PET-OMAD-S (machine-learned potential) predicts that BiSb7 in R3m, no. 160 has a formation energy from the elements of 0.0 eV atom⁻¹.

DFT (LDA) gives a Zr2TiO6(100) slab in P42/mnm, no. 136 (9.5 Å film) an E_vac − E_CBM of 4.9 eV.

DFT-HSE06 gives a ZrCoBC(100) slab in P4/nmm, no. 129 (6.7 Å film) (remark: doubtful: it includes the strain energy of another functional's geometry) a surface energy per unit area of 3.0 J/m².

DFT-HSE06 gives CuAuAl2Se4 in I-4, no. 82 (remark: doubtful: the cell and its end members may not have kept one structure) a mixing energy relative to CuAlSe2 and AuAlSe2 in the I-42d structure of 1.168 meV/atom.

DFT-PBEsol predicts that a neutral Al vacancy in Sc3InAl2N6 in P-3m1 (48-atom cell) (remark: doubtful: the moment doesn't fit the electron count, so bands are partly filled on this k-mesh) has a total magnetic moment per cell of 1.133 Bohr magnetons and a maximum local spin moment of 0.131 Bohr magnetons.

DFT-HSE06 predicts that LaRuIrAs2 in I-4m2, no. 119 has a mean atomic volume of 19 Å3/atom.

DFT-r2SCAN predicts that a Cu2SiSeTe2(110) slab in Cmc21, no. 36 (12.1 Å film) has a surface energy per unit area of 0.3 J/m².

r2SCAN+D3(BJ) gives antimony substituting for selenium (site 3 of 7) in ordered ZrPtS0.5Se3.5 in P3m1, no. 156 (1 in 21) a ΔE_sub of 2.6 eV.